GGA-PBE run on MgTlH₃ [Pm3̄m], under biaxial strain of +2% in the (110) plane finished: lowest optical phonon at the zone centre (negative if imaginary) = 47.73 cm⁻¹, mean electronic relative permittivity = 6.859
LDA run on HfCl4 [P2/c], +0.75% biaxial strain in the (001) plane finished: energy relative to the unstrained cell = 0.275 meV/atom, mean in-plane stress, positive in tension = 0.215 GPa
GGA-PBE run on Cd2SeTe [P3m1], +0.75% biaxial strain in the (0001) plane finished: volume = 33.0 Å³ per atom
r²SCAN run on In₃Ga₅N₈ [P3m1] finished: hole mass (harmonic mean over directions) = 0.452 m_e